Simulation summary

cluster of 4 bismuth atoms on an octahedrally coordinated (1T) SnS2 monolayer, minimum-energy surface-parallel geometry | r2SCAN+rVV10 | shortest Bi-Bi internuclear distance in the cluster 2.90 angstrom | shortest distance to a surface S atom 2.95 angstrom | cluster net charge from Bader analysis 0.78 e | cluster-projected net spin moment, Hirshfeld scheme 0.0 μ_B | binding energy of the cluster to the surface, relative to the free cluster in the same frozen geometry (positive if bound) 0.84 eV
a 6-atom Bi cluster on Pt(111), lowest flat-lying form | r2SCAN+rVV10 | shortest Bi-Bi internuclear distance in the cluster 3.22 angstrom | shortest distance to a surface Pt atom 2.62 angstrom | cluster net charge from Bader analysis 3.12 e | cluster-projected net spin moment, Hirshfeld scheme 0.0 μ_B | binding energy of the cluster to the surface, relative to the free cluster in the same frozen geometry (positive if bound) 18.02 eV